1. a Ga vacancy near the interface of Al2O3 on GaN(0001), 6.1 Å into the GaN from interface 1, the Ga face, (0001), of GaN against Al2O3, at a site bonded to 4 N: HSE (remark: one site in one model; the defect moves or rebonds away from this site; not converged with the cell's size; this method missed its lab check) position of the vertical +4 → +3 level above the top of the valence band of GaN 1.36 eV, reorganisation energy released in charge state +3 after vertical charge transition from +4 1.09 eV, position of the vertical +3 → +4 level above the top of the valence band of GaN -0.74 eV, reorganisation energy released in charge state +4 after vertical charge transition from +3 1.01 eV, mass-weighted displacement ΔQ between charge states +4 and +3 2.0 amu^½ Å
2. V_N near the Si3N4/GaN interface on the polar faces of GaN, 1.2 Å into the amorphous Si3N4 from interface 1, the Ga face, (0001), of GaN against Si3N4, at a site bonded to 1 Ga + 2 Si: HSE (remark: one site in one model; the glass itself may hold the carrier; this method missed its lab check; includes rebonding) position of the vertical 0 → -1 level above the top of the valence band of GaN 4.04 eV, reorganisation energy released in charge state -1 after vertical charge transition from 0 1.15 eV, position of the vertical -1 → 0 level above the top of the valence band of GaN 1.37 eV, reorganisation energy released in charge state 0 after vertical charge transition from -1 1.53 eV, mass-weighted displacement ΔQ between charge states 0 and -1 8.3 amu^½ Å
3. single nitrogen vacancy near the interface of fully strained Al0.25Ga0.75N on (0001)-oriented GaN, 4.2 Å into the GaN from interface 1, the Ga face, (0001), of GaN against Al0.25Ga0.75N, at a site bonded to 4 Ga: HSE (remark: one site in one model; this method missed its lab check) position of the vertical 0 → -1 level above the top of the valence band of GaN 3.86 eV, reorganisation energy released in charge state -1 after vertical charge transition from 0 0.70 eV, position of the vertical -1 → 0 level above the top of the valence band of GaN 2.40 eV, reorganisation energy released in charge state 0 after vertical charge transition from -1 0.76 eV, mass-weighted displacement ΔQ between charge states 0 and -1 3.0 amu^½ Å
4. an O vacancy near the interface of SiO2 on the polar faces of GaN, 1.4 Å into the amorphous SiO2 from interface 2, the N face, (000-1), of GaN against SiO2, at a site bonded to 2 Si: HSE (remark: one site in one model; one charge is only metastable; includes a wider rearrangement of the stack; not converged with the cell's size; this method missed its lab check; includes rebonding) position of the vertical +1 → +2 level above the top of the valence band of GaN 0.74 eV, reorganisation energy released in charge state +2 after vertical charge transition from +1 2.98 eV, mass-weighted displacement ΔQ between charge states +2 and +1 14.9 amu^½ Å